Calculated properties

Crystal & System & Theory & Remark & Result \\
\hline
SiO2(101) surface in the α-cristobalite phase with a silanol number of 4.9 OH/nm² (single silanols) & etch step (*O)3SiCl + H2O(g) → (*O)2SiCl(OH) + *OH (H2O breaking the Si-O back bond), simulation cell of 1.63 nm² & r2SCAN+rVV10 & not checked against measurements & ΔE_ads prior to reaction (< 0 when bound) -0.67 eV; E_rxn (product minus isolated reactants) -0.11 eV; relative energy of the product at the best site found (separated reactants as zero) -0.20 eV \\
mono-Cl-terminated Si(111), one Cl per top-layer Si & etch step Cl2(g) → Cl (held as an anion, near the surface but with no covalent bond to it) + Cl (on its neighbour Si and a further Si), with the surface's Si-Si parted (the first reaction of Cl2 near the Si-Si back bond of (*Si)3SiCl), surface area of 1.15 nm² per cell & HSE06-D3(BJ)//r2SCAN+rVV10 with a ωB97M-V cluster correction & not checked against measurements & ΔE_ads before reaction (negative if bound) -0.14 eV; energy change from the separated reactants to the product 1.75 eV \\
TiN(111), with a full layer of NH in the places of the next N & reaction N-H* + Hf(NMe2)4 → N-Hf(NMe2)3* + HNMe2 (first ligand exchange), A = 0.93 nm² per surface cell & r2SCAN+rVV10 & not checked against measurements & adsorption energy of the reactant before it reacts (negative values mean binding) -0.93 eV; E(separated products) − E(separated reactants) -0.92 eV; overall reaction energy at the best site found, separated reactants to separated products -1.50 eV; reaction energy from separated reactants to adsorbed products, before desorption -0.29 eV \\
otherwise Cl-passivated Ge(001)-2×1 surface & reaction SiHCl3(g) → SiHCl2* + Cl* (dissociative adsorption) at the two atoms of one dimer (bare Ge and bare Ge), A = 2.56 nm² per surface cell & r2SCAN+rVV10 & not checked against measurements & adsorption energy of the reactant before it reacts (negative values mean binding) -0.68 eV; energy change on going from the separated reactants to the product -1.34 eV \\
(0001) surface of fluorinated α-Al2O3, 15.3 F atoms/nm² & ligand transfer F* + AlCl(CH3)2 → Cl* + AlF(CH3)2, which hands Cl to a top Al atom (originally bonded to 3 O and 3 F), surface area of 1.37 nm² per cell & RPBE//r2SCAN+rVV10 & not checked against measurements & ΔE_ads before reaction (negative if bound) 0.23 eV; net reaction energy including product desorption, relative to the separated reactants, for the lowest-energy surface form found 1.09 eV \\
Si0.5Ge0.5(100)(2×1) with two H per dimer (one on each atom) & etch step (*Ge)2Si(OH)2 + H2O(g) → (*Ge)Si(OH)3 + *GeH (H2O breaking the Si-Ge back bond; once the site has reacted with 1 H2O), Si site with initial bond lengths Si-O 1.64, 1.65 Å and Si-Ge 2.38, 2.39 Å, breaking the 2.38 Å bond, 1.22 nm² cell & rev-vdW-DF2//r2SCAN+rVV10 & not checked against measurements; one random arrangement of the alloy & ΔE_ads prior to reaction (< 0 when bound) -0.48 eV; E_rxn (product minus isolated reactants) -0.63 eV \\
HfO2(001) in the monoclinic phase, hydroxylated with 7.6 bridge-site OH per nm² & etch step *Hf + *OH + HF(g) → *Hf-F + H2O(g) (HF turning OH into H2O), surface area of 1.06 nm² per cell & ωB97M-V//r2SCAN+rVV10 & not checked against measurements & ΔE_ads before reaction (negative if bound) -0.70 eV; energy of reaction between the separated reactants and the separated products -0.19 eV; lowest reaction energy found among the sites, separated reactants to separated products -0.44 eV; reaction energy from the separated reactants to the adsorbed products, before desorption -0.75 eV \\
AlN (0001) growth surface, 2×2, with N adatoms and H surface coverage & reaction AlCl3(g) + H* → AlCl2* + HCl(g) (exchange with a surface group; the molecule's Cl atom bonds to the surface group's H atom, and the rest of the molecule stays on the surface) at a surface N adatom, A = 1.00 nm² per surface cell & RPBE//r2SCAN+rVV10 & not checked against measurements & adsorption energy of the reactant before it reacts (negative values mean binding) -0.86 eV; E(separated products) − E(separated reactants) 0.56 eV \\